At the DFT (PBEsol) level, the (100) surface of Ca2Pd3Sb2 [C2/m] (14.9 Å film) shows a N(E) within ~0.2 eV of E_F of 0.501 states/eV per atom.

According to WC, monoclinic Mo6Nb2W [C2/m, monoclinic] has a N(E) within ~0.2 eV of E_F of 0.530 states/eV per atom.

According to DFT (LDA), the (100) surface of tetragonal PSe3Sn4 [I4/mmm, tetragonal] (11.6 Å slab) has a N(E) within ~0.2 eV of E_F of 0.387 states/eV per atom.

According to r2SCAN+SOC, the (110) surface of tetragonal Ba4LaMg5 [P4/mmm, tetragonal] (5.9 Å slab) (remark: doubtful) has a N(E) within ~0.2 eV of E_F of 1.183 states/eV per atom.

According to DFT (PBEsol), a (001) film of MoRu6 (about 12 Å thick ({210} on the underlying cubic axes), with Co for the outermost Ru) has a N(E) within ~0.2 eV of E_F of 1.184 states/eV per atom, a spin polarisation near the Fermi level of -14.01 % and a largest on-site spin moment of 1.385 μB.

According to r2SCAN+SOC, CrB-type GaLa [Cmcm, orthorhombic] has a N(E) within ~0.2 eV of E_F of 0.762 states/eV per atom and a mean magnitude of the group velocity on the Fermi surface of 2.254 10⁵ m/s.

According to hybrid DFT (HSE06), a thin (110)-oriented layer of Al5Co2Ir2Ni (~8 Å thick ({101} of the parent tetragonal lattice), outermost Al replaced by Si) has a N(E) within ~0.2 eV of E_F of 0.258 states/eV per atom.

At the OFR2 level, the (001) surface of monoclinic C3Ta2V2 [C2/m, monoclinic] (14.9 Å slab) shows a N(E) within ~0.2 eV of E_F of 0.521 states/eV per atom.

At the hybrid DFT (HSE06) level, monoclinic As3Mo2 [P2_1/m, monoclinic] shows a N(E) within ~0.2 eV of E_F of 0.277 states/eV per atom.

At the hybrid DFT (HSE06) level, tetragonal CuGeZr [P4/nmm, tetragonal] shows a N(E) within ~0.2 eV of E_F of 0.320 states/eV per atom.

At the DFT (LDA) level, tetragonal NiPt2Zn [I4/mmm, tetragonal] shows a N(E) within ~0.2 eV of E_F of 1.099 states/eV per atom, a mean magnitude of the group velocity on the Fermi surface of 2.502 10⁵ m/s, a spin polarisation near the Fermi level of -55.86 % and a largest on-site spin moment of 0.645 μB.

At the hybrid DFT (HSE06) level, the (110) surface of tetragonal Pt3Ru [P4/mmm, tetragonal] (3.9 Å slab) (remark: doubtful) shows a N(E) within ~0.2 eV of E_F of 0.686 states/eV per atom.

At the hybrid DFT (HSE06) level, the (001) surface of Pd2AsSe [P21/c] (5.7 Å film) (remark: doubtful: the average over energy may be far from the value at the Fermi level itself, and can even change the other way) shows a N(E) within ~0.2 eV of E_F of 0.209 states/eV per atom.

According to hybrid DFT (HSE06), the (010) surface of Sc2Ni2Zn [Immm] (10.2 Å film) has a N(E) within ~0.2 eV of E_F of 0.541 states/eV per atom.

According to DFT (r2SCAN), CaNi2In2 [I4/mmm] has a N(E) within ~0.2 eV of E_F of 0.613 states/eV per atom.

At the DFT (r2SCAN) level, the (11-20) surface of rhombohedral Al4Cu2Fe [R-3m, rhombohedral] (10.2 Å slab) shows a N(E) within ~0.2 eV of E_F of 0.417 states/eV per atom, a spin polarisation near the Fermi level of -8.61 % and a largest on-site spin moment of 2.270 μB.